When Pd5CuP (P4/mmm) is calculated with optPBE-vdW, the formation enthalpy is -0.3 eV per atom. We ran evGW0@r2SCAN on Al1 Cd1 Cu1 S3 (Cm, monoclinic) and found that its theoretical Eg^dir is 1.591 eV. We ran PBEsol on Cs1 F3 Ge1 (R3c, rhombohedral) and found that its bulk modulus B is 13 GPa. When Cd2 Fe3 Tl1 (P4/mmm, tetragonal) is calculated with r2SCAN, the min. optical phonon freq. at Γ (imag. as negative) is 31.02 cm-1. We ran SevenNet-0 (machine-learned potential) on Ag2 F2 Se1 Sr2 Te1 (Cm, monoclinic) and found that its Hill-averaged shear modulus GH is 15.58 GPa, its E_Hill is 42.14 GPa, its frequency of the highest optical mode at Γ in the computed cell is 270.6 cm-1, its relative energy vs. P4mm ordering is 3.151 meV atom⁻¹, its Poisson's ratio (Voigt–Reuss–Hill average) is 0.352 and its longitudinal wave velocity of the polycrystalline aggregate is 3.377 km/s. When Mo3 Se6 Te2 V1 (P3m1, trigonal) is calculated with r2SCAN+D3(BJ), the theoretical energy gap is 0.0 eV. We ran vdW-DF-C09 on Cu4 Ge1 Si1 Ti3 (P-6, hexagonal) and found that its theoretical energy gap is 0.0 eV. When As1 Cd1 In1 Te1 (R3m, rhombohedral) is calculated with HSE06, the CBM effective mass is 0.03 m₀. When C7H8N4Te (P21) (-1% biaxial strain in the (010) plane) is calculated with HISS (remark: doubtful), the reciprocal of the direction-averaged inverse hole effective mass is 8.936 m₀. We ran HISS on Ti4Nb4W4CoCu3 (P-43m) and found that its net spin moment is 0.1 μ_B/atom. We ran LDA on FePd2Co2Pt4 (Cm) and found that its net spin moment is 0.9 μ_B/atom. We ran PET-OMat-S (machine-learned potential) on Co3 Lu2 Ni1 Si4 (C222, orthorhombic) and found that its formation enthalpy is -0.8 eV per atom. When ordered GaSe0.625S0.375 (P3m1, trigonal) (+2% biaxial strain in the (0001) plane) is calculated with PET-MAD-S 1.6+D3(BJ) (machine-learned potential), the volume per atom is 24 Å^3/atom. When Ag5 Ni4 (I4/mmm, tetragonal) (on the lattice of Ni4Cu5) is calculated with MACE-MPA-0 (machine-learned potential), the Hill-averaged shear modulus GH is 114.7 GPa, the E_Hill is 315.7 GPa, the elastic stiffness c11 is 609.8 GPa, the elastic stiffness c12 is 260.1 GPa, the elastic stiffness c13 is 397.6 GPa and the elastic stiffness c33 is 508.6 GPa. We ran TM on Mo3Pd (Pm-3n) and found that its formation enthalpy is 0.1 eV per atom. We ran OFR2 on selenium trioxide (Cmcm, orthorhombic) (remark: doubtful) and found that its reciprocal of the direction-averaged inverse hole effective mass is 4.614 m₀.